vdW-DF2 predicts that (2,4-dimethylpentadienyl)(ethylcyclopentadienyl)ruthenium adsorbed on bare W(110) (molecular adsorption, coverage 0.88 nm⁻²) (remark: the same calculation in r2SCAN+rVV10 missed its lab check; partly dissociated, with a bond stretched by over 18%) has an adsorption energy (negative if bound) of -2.08 eV.

HISS predicts that O interstitial (O_i) near the interface, m-HfO2(001) on a-SiO2 (2.1 Å into the monoclinic HfO2 from interface 1, bonded to 1 O at charge +2, bonded to 1 Hf + 2 Si at charge -2) (remark: one site in one model; a metastable level in HSE06; includes a wider rearrangement of the stack; the defect moves or rebonds away from this site; not converged with the cell's size; the same calculation in HSE06 missed its lab check) has a transition level above valence band of monoclinic HfO2 (0/-1) of 3.25 eV and a transition level above valence band of monoclinic HfO2 (-1/-2) of 2.46 eV.

harmonic transition-state theory on RPBE//rev-vdW-DF2 predicts that the decomposition of adsorbed Mo(NH3)P to adsorbed MoP and NH3 over the Mo/N-terminated (001) surface of β-Mo2N (remark: the program warned about an electronic state) has a log10 of the backward rate constant in s⁻¹ (300 °C, per site at unit coverages) of 7.4.

HSE06 + a hydrogenic model with r2SCAN's band mass gives Er on Pb's site in rock-salt PbSe (Fm-3m) (remark: spin-orbit coupling matters here, and is left out; this method missed its lab check; 4f levels left out) a transition level above valence band (+1/0) of 0.72 eV and a transition level below conduction band (+1/0) of 0.00 eV.

r2SCAN gives Mg/Si co-substituted wurtzite Al0.75Sc0.25N with cation-site fractions of 4.17% Mg and 4.17% Si (0 GPa, one Al32Sc12Si2Mg2N48 quasirandom supercell, spatially uniform +P to −P switching through P6_3/mmc) (remark: the same calculation in r2SCAN+rVV10 missed its lab check; real films switch at far lower fields) an intrinsic coercive field from the path's steepest slope (forward) of 18.4 MV/cm and an intrinsic coercive field from the path's steepest slope (backward) of 17.9 MV/cm.

PBEsol on HSE06 geometries gives the hydrogen–hydrogen complex (H_i–H_i) in θ-Al2O3 (charge +1, spin 1/2, about C1 symmetry, nucleus: O with 3 Al at 1.74 to 1.83 Å, 2.46 Å from the atom with the most spin) (remark: this charge is never the stable one) an isotropic ¹⁷O hyperfine coupling a of -31.5 MHz, an axial ¹⁷O hyperfine coupling b (A∥ = a + 2b) of -7.19 MHz, a quadrupole coupling eQVzz/h of ¹⁷O of 3.31 MHz and a net spin on the atom (in its Voronoi cell) of 0.044 electrons.

RPBE//rev-vdW-DF2 predicts that the Nb(CH3)3Cl2* → Nb(CH3)3Cl* + Cl* step on Si-terminated NbSi2(10-12) at a N(CH3)2 precoverage of 3.3 nm⁻² (in-plane cell area 1.53 nm²) (remark: the layer rearranges into a higher form than its reference, and a lower one may exist; the surface itself rearranges; the search may have missed a lower arrangement of the layer; the reactant is unbound in this method, so this means little) has an activation barrier from the adsorbed reactant of 0.06 eV.

r2SCAN gives Mo on Si's site at the Si core of the basal 30° Shockley partial in SiC (P63mc) (4H polytype, Burgers vector 1/3⟨1-100⟩, line along ⟨11-20⟩, glide plane (0001), core structure: glide set, with its core atoms paired along the line, one defect per 12.3 Å of line) a distance from Mo to its nearest atom (at the core, charge 0) of 2.03 Å, a Löwdin charge of Mo (at the core, charge 0) of 0.99 e, a Hirshfeld moment of Mo (at the core, charge 0) of 1.45 μB, a distance of its best site from the core's centre (charge 0) of 2.8 Å and an excess Voronoi volume of its best site in the clean core (charge 0) of 3.8 %.

DD-PBE0 on r2SCAN geometries predicts that an interstitial Ca atom in Si-rich hydrogenated amorphous silicon nitride (a-SiN:H) containing 13 at.% H (defect charge 0, ensemble average over cells) (remark: not checked against measurements; the glass is a bond-switching model; a lower path may be missing) has a barrier to migrate 10 Å from its lowest site of 2.51 eV.

r2SCAN gives a Zn atom (bonded to 4 O; 3.52 Å from the defect) at an O vacancy holding one H (charge +1; as H on metal; the missing O was bonded to 4 In; nearest metals In at 2.1 Å, In at 2.2 Å, In at 2.4 Å, In at 2.8 Å and Zn at 3.7 Å) in amorphous oxide of In and Zn in the atomic ratio 2:1 (remark: not checked against measurements; a learned potential made the glass; the structure isn't a minimum in HSE06; without the cell's charged background, about 0.2 eV higher per unit of positive charge; with the core hole its sign may differ) an initial-state Zn 1s binding-energy shift (relative to its element's mean in the defect-free film) of 0.12 eV and an initial-state Zn 1s binding-energy shift (relative to the same atom without the defect) of -0.06 eV.

PBEsol gives Nb on Pt's site at the 1/2⟨110⟩ edge dislocation in Pt (Fm-3m) (Burgers vector 1/2⟨110⟩, line along ⟨112⟩, glide plane (111), one defect per 9.6 Å of line) a distance from Nb to its nearest atom (at the core) of 2.69 Å, a Löwdin charge of Nb (at the core) of 0.27 e, a distance of its best site from the core's centre of 3.5 Å and an excess Voronoi volume of its best site in the clean core of 4.4 %.

PBE0-D3(BJ) on r2SCAN+rVV10 geometries predicts that the reaction W-O + NH3 → W-NH2 + H-O of one molecule with one W-O bond in non-crystalline WO3 (for cleavage of one 1.94 Å bond selected for a low transition-state energy, where the attacked W has 5 O neighbors and the departing O has 2 W neighbors, with an W–O–W angle of 105°) (remark: the same calculation in r2SCAN+rVV10 missed its lab check on reaction energies; a learned potential made the glass; other bonds change too; its cells are open ones, with large voids; the search is unsure in glasses with a metal; counted from a lower form of the glass) has a reaction energy (from the free gas and the empty glass, negative if favourable) of -0.96 eV.